First-principles data

r2SCAN+D3(BJ) gives GaVO₄ [Cmcm] a hole mass (harmonic mean over directions) of 1.764 m_e. LDA gives CaNbNO2 [P4mm] a hole mass (harmonic mean over directions) of 0.581 m_e, a shear modulus (Hill average) of 50.71 GPa, a Young's modulus (Hill average) of 132.5 GPa, an elastic constant C11 of 275.8 GPa and an elastic constant C12 of 70.75 GPa. GGA-PBEsol gives PbSi₆C₇ [I-4m2] (remark: doubtful) a hole mass (harmonic mean over directions) of 0.817 m_e. r²SCAN gives LaAuSO₂ [P2₁] a hole mass (harmonic mean over directions) of 1.283 m_e, a highest zone-centre vibration of the computed cell of 577.9 cm⁻¹ and an energy of mixing from LaAuO3 and LaAuS3 in the P21/m structure of 195.7 meV/atom. r2SCAN+D4 predicts that KRbMgZn₂Se₄ [Cm] has a hole mass (harmonic mean over directions) of 1.125 m_e. r²SCAN predicts that NaIn₂GaCl₄ [P2/m] has a hole mass (harmonic mean over directions) of 0.350 m_e. PBEsol+D3(BJ) gives Cd₂HgZnSe₂S₂ [Pmm2] a hole mass (harmonic mean over directions) of 0.183 m_e and an energy of mixing from Cd2HgZnSe4 and Cd2HgZnS4 in the Pmm2 structure of 7.673 meV/atom. MS1 predicts that LaAlSb₂S₆ [R3m] has a hole mass (harmonic mean over directions) of 2.327 m_e. mTASK predicts that Pb₄Zr₃O₁₀ [I4/mmm] has a hole mass (harmonic mean over directions) of 0.678 m_e. TASK gives Pb₃S₂Se [P-3m1] (remark: doubtful) a hole mass (harmonic mean over directions) of 0.178 m_e. BLYP+D3(BJ) gives AlGaSeS [Pm] a hole mass (harmonic mean over directions) of 0.341 m_e, a shear modulus (Hill average) of 22.95 GPa, a Young's modulus (Hill average) of 57.89 GPa, a highest zone-centre vibration of the computed cell of 429.1 cm⁻¹, an energy of mixing from Ga2SeS and Al2SeS in the P2/m structure of -27.39 meV/atom and a Poisson's ratio (Hill average) of 0.261. r2SCAN+D3(BJ) predicts that Ge₂STeSe₂ [Cm] (remark: doubtful) has a hole mass (harmonic mean over directions) of 1.756 m_e. GGA-PBEsol predicts that NaAsS₂ [Pm] (remark: doubtful) has a hole mass (harmonic mean over directions) of 0.226 m_e. GGA-PBEsol predicts that Sr3SSe2 [P-3m1] has a hole mass (harmonic mean over directions) of 0.463 m_e, a shear modulus (Hill average) of 30.86 GPa, a Young's modulus (Hill average) of 76.20 GPa, an elastic constant C11 of 86.52 GPa and an elastic constant C12 of 24.48 GPa. optB88-vdW gives CaC₂N₂SeS [P-1] a hole mass (harmonic mean over directions) of 3.401 m_e. LDA gives MgCdO2 [R3m] (remark: doubtful) a hole mass (harmonic mean over directions) of 0.602 m_e.